Simulation summary

We ran r²SCAN ΔSCF on r²SCAN+rVV10 geometries on a Si atom (in ClSi; bonded to Cl, and to 4 Ta of the surface) of reacted Si2Cl6 (split into ClSi (on Ta), 5 × Cl (on Ta) and Si (on Ta)) on bare Ta(110) (coverage 0.81 per nm²) (remark: not checked against measurements; other products may be lower) and found that its vacuum-referenced Si 2p3/2 binding-energy shift (work function of the adsorbate-free surface added) vs. gas-phase Si2Cl6 (Si bonded to 3 Cl and Si) is -5.42 eV, its initial-state component of the Si 2p3/2 binding-energy shift with respect to Si bonded to 3 Cl and another Si in the free Si2Cl6 molecule (vacuum-referenced by adding the adsorbate-free surface's work function) is -2.26 eV and its core-hole relaxation part of the work-function-corrected ΔEB(Si 2p3/2) w.r.t. Si attached to 3 Cl and Si in gas-phase Si2Cl6 (adsorbate-free surface's φ added) is -3.16 eV.

When the reaction O-B(OMe)2* + H2O → O-B(OH)(OMe)* + MeOH (co-reactant's ligand exchange; following O-H* + B(OMe)3 → O-B(OMe)2* + MeOH; the grafted B is bonded to one O of the surface) on α-cristobalite SiO2(101) at a hydroxyl coverage of 4.9 nm⁻² (one OH per silanol Si) (1.63 nm² surface cell) is calculated with transition-state theory on HSE06-D3(BJ)//r²SCAN+rVV10 (remark: r2SCAN+rVV10 missed its lab check on barriers; a higher saddle may lie on the way; the products lie above the transition state), the log10 of the rate constant (s⁻¹) for reaction from the adsorbed state at 300 °C is 4.8 and the log10 of the rate constant (s⁻¹) for reaction from the adsorbed state at 400 °C is 5.7.

When a (100) slab in vacuum with 8 cation layers cleaved from bulk rock-salt AlN (space group Fm-3m) (double-sided adsorption, 2 H2O per side per (2×2) cell of 32 Å²) is calculated with LDA on r²SCAN+rVV10 geometries (remark: not checked against measurements; it may have no barrier to the lower form; sensitive to the arrangement of H; only metastable), the unsigned vacuum potential jump ΔV_vac between opposite faces is 0.00 eV.

When substitutional Si on a Ti site at the C54 TiSi2(001)/N-terminated wurtzite AlN(000-1) coincidence interface (area per antisite 0.79 nm², commensurate at 4:9 surface cells, twist angle of 0.1°, in-plane strains of 2.5% and 1.9% in AlN, lattice axes labelled a < b < c) is calculated with r2SCAN (remark: this method missed its lab check; an idealized interface, with no sites tried inside the AlN; the fracture surfaces are metastable; may depend strongly on the coverage; the conductor would break within itself first; includes a transfer of charge that parted faces wouldn't have), the negative of the Rice–Wang embrittling potency for an antisite atom on the AlN fracture surface is -3.89 eV and the ΔW_sep per area (antisite on the AlN fracture surface) is -0.79 J m-2.

When a surface O atom (bonded to 2 Ti, and to Si of the adsorbate; 1.1 Å below the adsorbate-free surface's top heavy atom) beside intact adsorbed trisilylamine on anatase TiO2(001) hydroxylated to 4.7 terminal OH groups/nm² (coverage 0.78 × 10¹⁴ cm⁻²) is calculated with r²SCAN+rVV10 (remark: the real surface's full reconstruction is left out), the shortest O–Ti bond length is 1.95 angstrom, the maximum O–Ti bond length is 2.04 angstrom and the bond length between surface O and adsorbate Si is 1.68 angstrom.

When a Ta atom occupying a Ga lattice site (TaGa) in gallium monoarsenide (charge 0, spin 1, about Td symmetry, nucleus: As with 4 Ga at 2.45 to 2.46 Å, 6.2 Å from the atom with the most spin, mean of 12 alike) is calculated with PBEsol on HSE06 geometries (remark: the isotropic part lacks core polarization; in a test radical the isotropic part was over 25% off the all-electron value), the ⁷⁵As isotropic hfcc is 5.96 MHz and the ⁷⁵As anisotropic hyperfine constant b (A∥ = a + 2b) is 0.54 MHz.

We ran DD-RSH-CAM + a hydrogenic model with r²SCAN's band mass on a K interstitial defect (K_{i}) in GaAl3P4 (gallium aluminum phosphide) [No. 215] (ordered alloy) (remark: a lower state may be missing; this method missed its lab check) and found that its transition level ε(+1/0) measured from the VBM is 2.31 eV and its transition level ε(+1/0) measured down from the CBM is 0.15 eV.

We ran HISS on a Tc atom occupying a Ge lattice site (TcGe) in rutile germanium oxide (total magnetization (μB): 3 for q = 0, 2 for q = -1) (remark: such values missed their lab check) and found that its Franck–Condon energy EFC in final charge state 0, from the ground-state geometry of initial charge state -1 is 0.77 eV, its Huang–Rhys factor S for relaxation in charge state 0 from the geometry of charge state -1 is 9.8, its effective mode energy in charge state 0, one-dimensional 0/-1 configuration coordinate is 72 meV, its Franck–Condon energy EFC in final charge state -1, from the ground-state geometry of initial charge state 0 is 0.75 eV, its Huang–Rhys factor S for relaxation in charge state -1 from the geometry of charge state 0 is 9.6 and its effective mode energy in charge state -1, one-dimensional 0/-1 configuration coordinate is 71 meV.